First-principles data

formula, symmetry, system, functional, remark, result
wurtzite ZnO, P63mc, "Cu on Zn's site next to Si on Zn's site, in its lowest form at each charge", HSE, a doubtful electronic state; it may have changed its form; not checked against measurements, "change in formation energy at -2% biaxial strain in the (001) plane (charge +2, Fermi level at the valence band top) 78 meV"
beta-trisilicon tetranitride, No. 176, "complex of hafnium on the silicon site and interstitial oxygen, lowest-energy structure taken separately for each charge", HSE, it may have changed its form; not checked against measurements, "change in formation energy at -2% biaxial strain in the (001) plane (charge -2, Fermi level at the valence band top) 415 meV"